Calculated properties

With r2SCAN, we obtain for the Ge$_\text{Al}$–O$_\text{N}$ pair in w-AlN (charge state -2) (remark: such values missed their lab check, which had only other elements) an initial-state contribution to the Al 2p XPS binding-energy shift from the pristine crystal, averaged over 2 atoms 2.3 Å from the defect centre of -0.36 eV, an initial-state ΔBE(Al 2p) vs. defect-free crystal (single atom at r = 2.4 Å from defect center) of -0.48 eV, an initial-state contribution to the Al 2p XPS binding-energy shift from the pristine crystal, averaged over 2 atoms 3.8 Å from the defect centre of -0.96 eV and an initial-state contribution to the Al 2p XPS binding-energy shift from the pristine crystal, averaged over 2 atoms 3.9 Å from the defect centre of -1.02 eV.